Calculated properties

CsBO<sub>2</sub> (space group P4<sub>1</sub>2<sub>1</sub>2); HSE06; calculated minimum vertical gap between the valence and conduction bands 5.33 eV
PdHfF<sub>8</sub> (space group C2/m); r²SCAN+rVV10; ΔH<sub>f</sub> -2.60 eV per atom
KNbTe<sub>2</sub> (space group P31m); r²SCAN+rVV10; cell volume per atom 29.2 Å3/atom
Re7MnB16 (space group P-6m2), (11-22) surface; r2SCAN; surface energy σ 3.89 J/m²